tricarbonyl(2,3-dimethylbutadiene)ruthenium adsorbed on β-Si3N4(0001) with 6.0 F and 6.0 NH per nm², adsorbed as the whole molecule, 0.67 per square nanometre | r2SCAN+rVV10 | Bader charge on the adsorbate (net, positive for electron loss) 0.02 e | vacuum level shift ΔE_vac due to adsorption -0.21 eV
wurtzite-structure AlN with 8.33% of its cation sites occupied by Dy, zero pressure, one Al44Dy4N48 SQS | DFT (r2SCAN) (remark: the same calculation in r2SCAN+rVV10 missed its lab check) | kt² 7.9 %
isolated neutral As–W diatomic system, state: lowest found, energy reference: free atoms | scalar-relativistic PBE0 (remark: not checked against measurements) | interatomic potential at 0.8 Å 487.6 eV | interatomic potential at 0.9 Å 298.1 eV
bare α-Al2O3(0001), top Al atom (originally bonded to 3 O) carrying 3 dmae (the surface has 3 H on its O atoms; dmae = 2-dimethylaminoethoxide), 1.37 nm² cell | r2SCAN+rVV10 (remark: a state may be metastable; crowded by its periodic images) | Bader charge on Al 2.61 e | overall QTAIM (Bader) charge of the ligands -2.60 e | distance the Al atom is displaced outwards 1.18 Å | minimum Al-surface bond length 1.86 Å | no. of Al-surface bonds left 3
tetragonal molybdenum disilicide (#139), off-center H on the Si site | DFT (r2SCAN) | point-defect relaxation volume from a 225-site supercell calculation -1.7 Å3 | shortest defect–Mo distance 1.75 Å | off-centre displacement of the H defect atom from its site 0.89 Å | Bader net charge of the hydrogen atom forming the defect -0.29 e
gas-phase reaction TaCl4(NEtMe) → TaHCl4 + MeN=CHMe | PBE0-D3(BJ) (remark: not checked against measurements; the saddle lies below the separated products) | one-step enthalpy of the transition state relative to the reactants at 298 K 158.9 kJ mol⁻¹ | one-step entropy change on activation at 298 K and 1 bar -14 J/(mol K)
a free-standing (101) film of 5 cation layers cut from tetragonal (P42/nmc) HfO2, indexed on a 3.6 × 3.6 × 5.2 Å cell, at -3% biaxial strain, bare | r2SCAN+rVV10 (remark: not checked against measurements) | ⟨M–O⟩ bond length of 3-coordinated surface O atoms 2.18 Å | ⟨q_Bader⟩ of surface O_3c -1.34 e | ⟨M–O⟩ bond length of 4-coordinated surface O atoms 2.17 Å | ⟨q_Bader⟩ of surface O_4c -1.34 e
adsorbate-free TiN(100) paired with non-crystalline HfO2 bearing 6.7 OH per square nanometre, initial uptake of tetrakis(dimethylamido)hafnium after the inhibitor pyridine (100 Pa; a full layer wherever it stays), under 10 Pa of precursor | transition-state theory on rev-vdW-DF2//r2SCAN+rVV10 (no better than guessing on published processes) (remark: this method missed its lab check on sticking probabilities; first steps on ideal surfaces, not a film's selectivity; one patch of a glass that a learned potential made; this approach missed its lab check on selectivity; uptake on TiN(100) may be too low) | log₁₀(r(TiN(100))/r(HfO2)), T = 150 °C -76.1 | log₁₀(r(TiN(100))/r(HfO2)), T = 250 °C -63.7 | log₁₀(r(TiN(100))/r(HfO2)), T = 350 °C -55.1
cleavage of the Si–Ge bond by aqueous HF2⁻ in the Si(GeH3)(OH)2-GeH3 cluster model of SiGe, no further explicit waters, etchant at 1 mol/L, associative path | ωB97M-V/C-PCM//B3LYP-D4 (remark: this method missed its lab check; the change with temperature is unreliable; with so few waters the separated reactants lie too high, so the etchant seems too reactive; ωB97M-V's barriers for Ge and SiGe are far above those from measured etch rates) | log10 of the pseudo-first-order Eyring rate constant per bond in s⁻¹ at 80 °C and 1 mol/L etchant 7.0
Au (Fm-3m), free-standing 1.04 nm diameter [110] nanowire, 14 atoms per repeat, 300 K, current along the wire | DFT (r2SCAN) (remark: not checked against measurements) | conductance in the ballistic limit 11.1 G₀ | ballistic conductance per unit area 1.02 ×10¹⁵ S/m² | ballistic conductance per unit area relative to bulk 1.13 | σ/σ_bulk (same constant τ) 1.06
polar orthorhombic (Pca21) HfO2 with Lu on 6.25% of the cation sites and compensating vacancies on 1.56% of the O sites, stress-free, one quasi-random Hf30Lu2O63 cell, uniform polarization reversal with the polar and spacer layers swapping roles | DFT (LDA) (remark: the same calculation in r2SCAN+rVV10 missed its lab check; another path to the same state is lower; real films switch at far lower fields) | intrinsic switching field from the maximum slope of the energy path, forward 21.9 MV/cm | backward-switching intrinsic E_c, from the steepest gradient of the energy–polarization path 18.2 MV/cm
Si3H8* + F* → SiH3SiH2SiH2* + HF* on the Si-terminated C49-TiSi2(021) surface (lattice parameters a < c < b) | harmonic transition-state theory on RPBE//rev-vdW-DF2 (remark: the surface itself rearranges; a lower path, on which other bonds change too, may exist; a much lower path may exist) | log₁₀(k_−1/s⁻¹), reverse step, per site with θ = 1 for each reacting adsorbate, T = 300 °C -2.7
isolated neutral Rh–Pd diatomic system, in the lowest electronic state located | scalar-relativistic r2SCAN | excitation energy from the lowest to the next electron configuration found at 1.1 Å 0.76 eV | excitation energy from the lowest to the next electron configuration found at 1.2 Å 0.39 eV | excitation energy from the lowest to the next electron configuration found at 1.3 Å 0.96 eV | excitation energy from the lowest to the next electron configuration found at 1.4 Å 0.79 eV | excitation energy from the lowest to the next electron configuration found at 1.5 Å 0.35 eV | excitation energy from the lowest to the next electron configuration found at 1.6 Å 0.18 eV
the reaction H2* + F* → HF* + H* on Ru/Si-terminated CsCl-type RuSi(110) | optB88-vdW//rev-vdW-DF2 (remark: not checked against measurements) | energy of reaction with all species adsorbed separately 0.87 eV
the reaction TaCp(CO)* → Ta(Cp)* + CO* on N-terminated ε-TaN(10-11) | harmonic transition-state theory on RPBE//rev-vdW-DF2 (remark: an earlier saddle may be higher) | log10(k_f/s⁻¹) at 200 °C 0.4 | log10(k_f/s⁻¹) at 300 °C 2.7 | log10(k_f/s⁻¹) at 400 °C 4.3 | log₁₀(k_−1/s⁻¹), reverse step, per site with θ = 1 for each reacting adsorbate, T = 300 °C 12.1
amorphous SiOCN network in which 11% of the atoms are hydrogen (simulation cell Si40O40N18C10H14), reaction Si-N + NH3 → Si-NH2 + H-N of one molecule with one Si-N bond, Si–N scission at a site chosen as representative, 1.73 Å bond, target Si bound to 2 O, 1 N and 1 C, leaving-group N shared by 3 Si with its other bonds at 116° and 118° to the cleaved one | r2SCAN+rVV10 (remark: not checked against measurements; the glass is a bond-switching model) | energy of the pre-reaction complex relative to the gas-phase molecule and the bare glass -0.63 eV
pristine Co(0001), ordered monolayer of the alkyne C10H18 (R-C≡CH → RCC* + ½ H2, R = octyl), 5.44 molecules/nm², 2 per cell | optB88-vdW on rev-vdW-DF2 geometries (remark: not checked against measurements; noisy by about 0.05 eV) | Φ_bare 5.23 eV
SiI3CH2CHCH2* → CH2CHCH2* + SiI3* over Ni-terminated δ-Ni2Si (100) (b < a < c) | harmonic transition-state theory on rev-vdW-DF2 (remark: this method missed its lab check on barriers; only an estimate, as no saddle converged) | log10(k_f/s⁻¹) at 200 °C 9.6 | log10(k_f/s⁻¹) at 300 °C 10.3 | log10(k_f/s⁻¹) at 400 °C 10.8 | log₁₀(k_−1/s⁻¹), reverse step, per site with θ = 1 for each reacting adsorbate, T = 300 °C -1.7 | log10 of the reaction probability per gas-surface collision at 300 °C 0.0
cubic tantalum (#229), unsupported Ø 1.32 nm nanowire with [100] axial orientation, made, periodic cell containing 25 atoms | PBEsol on rescaled r2SCAN geometries (remark: functionals differ widely on its moments) | largest atomic moment, m_max 0.00 μB
the reaction CoCp(CO)2* → CoCp(CO)* + CO* on Al/Co-terminated CoAl(110) | r2SCAN+rVV10//rev-vdW-DF2 (remark: the same calculation in rev-vdW-DF2 missed its lab check; the program warned about an electronic state; it probably has a faster way to split; the slab's lower magnetic state isn't used) | activation energy (E_a) relative to the adsorbed reactant state 0.00 eV | transition-state energy relative to the gas-phase reactant -3.22 eV
Si(100)-(2×1) with mixed OH/H termination, one OH and one H on every dimer, all OH on a common side of the row, etch step (*Si)2(*SiH)Si(OH) + HF(g) + HF(g) → (*Si)(*SiH)SiF(OH) + *SiH + HF(g) (HF breaking the Si-Si back bond, with a second HF as the proton's relay), in-plane supercell area: 1.18 nm2 | transition-state theory on ωB97M-V//r2SCAN+rVV10 with a CCSD(T) cluster correction (remark: r2SCAN+rVV10 missed its lab check on barriers) | log10 of the surface reaction rate constant in s⁻¹ at 25 °C, from the adsorbed state -16.6 | log10 of the surface reaction rate constant in s⁻¹ at 250 °C, from the adsorbed state -3.7 | log10 of the surface reaction rate constant in s⁻¹ at 600 °C, from the adsorbed state 3.2
gaseous ScF2⁺, singlet, cation of: scandium difluoride | ωB97X-D3(BJ) | zero-point energy 0.111 eV
elementary step MoONCl3* → MoOCl3* + N* over Mo/N-terminated β-Mo2N(001) | r2SCAN+rVV10//rev-vdW-DF2 (remark: this method puts whole depositions too far uphill) | energy of reaction with all species adsorbed separately -1.40 eV
wurtzite aluminum nitride (#186), missing Al atom neighboring substitutional Be on the Al site (V_Al–Be_Al), net magnetization 1 μB (q = +1), 0 μB (q = 0), metastable geometry for q = 0 | HISS (remark: the same atoms are lower as another defect; such barriers missed their lab check, and real ones can be far lower) | activation barrier for capture of a hole at charge 0, Marcus model 0.36 eV